[r2SCAN meta-GGA] Zr₆O in P-31m, trigonal, helium interstitial (Heᵢ): binding energy of a single interstitial He atom = -2.50 eV, volume occupied by a single inserted He atom = 6.7 Å3, change in total cell magnetisation on addition of one helium atom = 0.00 μB
[r2SCAN meta-GGA] V₈C₇ in P4₃32, cubic, helium interstitial (Heᵢ): binding energy of a single interstitial He atom = -2.92 eV, volume occupied by a single inserted He atom = 5.9 Å3, change in total cell magnetisation on addition of one helium atom = 0.00 μB
[r2SCAN meta-GGA] Ir₃Si₂ in P-3m1, trigonal, helium interstitial (Heᵢ): binding energy of a single interstitial He atom = -2.00 eV, volume occupied by a single inserted He atom = 2.7 Å3, change in total cell magnetisation on addition of one helium atom = 0.00 μB
[r2SCAN meta-GGA] Pt5Te4 in P21/c, interstitial He: binding energy of a single interstitial He atom = -1.26 eV, volume occupied by a single inserted He atom = 5.0 Å3, change in total cell magnetisation on addition of one helium atom = 0.00 μB
[r2SCAN meta-GGA] Ta2Nb3C4 in C2/m, interstitial He: binding energy of a single interstitial He atom = -3.50 eV, volume occupied by a single inserted He atom = 7.9 Å3, change in total cell magnetisation on addition of one helium atom = 0.00 μB
[r2SCAN meta-GGA] Zr₂TiN in Immm, orthorhombic, helium interstitial (Heᵢ): binding energy of a single interstitial He atom = -2.38 eV, volume occupied by a single inserted He atom = 5.4 Å3, change in total cell magnetisation on addition of one helium atom = 0.02 μB
[r2SCAN meta-GGA] Hf₅Si₃ in P6₃/mcm, hexagonal, helium interstitial (Heᵢ): binding energy of a single interstitial He atom = -2.41 eV, volume occupied by a single inserted He atom = 4.7 Å3, change in total cell magnetisation on addition of one helium atom = 0.00 μB
[r2SCAN meta-GGA] NbIrGe in Pnma, orthorhombic, helium interstitial (Heᵢ) (remark: in a cell of 24 atoms): binding energy of a single interstitial He atom = -3.82 eV, volume occupied by a single inserted He atom = 7.0 Å3
[r2SCAN meta-GGA] Nb₃B₂ in P4/mbm, tetragonal, helium interstitial (Heᵢ): binding energy of a single interstitial He atom = -4.31 eV, volume occupied by a single inserted He atom = 4.5 Å3, change in total cell magnetisation on addition of one helium atom = 0.00 μB
[r2SCAN meta-GGA] NiCu₃ in Pm-3m, cubic, helium interstitial (Heᵢ): binding energy of a single interstitial He atom = -4.08 eV, volume occupied by a single inserted He atom = 8.7 Å3, change in total cell magnetisation on addition of one helium atom = 0.00 μB
[r2SCAN meta-GGA] Cu₃Si in P6₃/mmc, hexagonal, helium interstitial (Heᵢ): binding energy of a single interstitial He atom = -4.09 eV, volume occupied by a single inserted He atom = 14.3 Å3, change in total cell magnetisation on addition of one helium atom = 0.00 μB
[r2SCAN meta-GGA] ScHf₄N₅ in R-3m, rhombohedral, helium interstitial (Heᵢ): binding energy of a single interstitial He atom = -3.61 eV, volume occupied by a single inserted He atom = 5.0 Å3, change in total cell magnetisation on addition of one helium atom = 0.00 μB